(1 0 0)-oriented ordered AlP0.8As0.2 surface (space group Imm2, No. 44), 7.8 Å slab by SCAN -> calculated smallest direct gap 1.792 eV
(11-20)-oriented CSnZr2 MAX phase surface (space group P6_3/mmc, No. 194), 8.4 Å slab by DFT (PBEsol) -> mean distance to the nearest neighbour 2.410 Å, distance between the film's outermost nuclei 6.680 Å, shortest distance between two atoms 2.168 Å
(0 1 0)-oriented ordered Ge0.5Si0.5P surface (space group Cm, No. 8), 3.5 Å slab by DFT (PBEsol) -> surface energy 0.68 J/m²
SeTi (space group Pnma, No. 62), neutral point defect Se_i, periodic cell with 32 atoms by DFT (PBE) -> largest shift of a host atom 1.957 Å
zinc-blende GaP (space group F-43m), (110) surface, 15.4 Å film by RPBE (remark: doubtful: it includes the strain energy of another functional's geometry) -> surface energy 0.66 J/m²; vs experimental value: surface energy = 1.5 J/m² (single crystal, (110) face, indentation bend fracture)
Mo2O9W (space group Cmmm, No. 65) by SevenNet-l3i5 (machine-learned potential) (remark: doubtful: the cell and its end members may not have kept one structure) -> energy of mixing from WO3 and MoO3 in the P6/mmm structure 1.677 meV/atom
ordered Sn0.5Ge0.5Bi2Te4 (space group C2/m, No. 12) by DFT (LDA) -> hole mass (harmonic mean over directions) 0.213 m_e
HfZrS6 (space group Pm), sheet, 2 layers by PBE+D3(BJ) (remark: doubtful) -> electron affinity 5.03 eV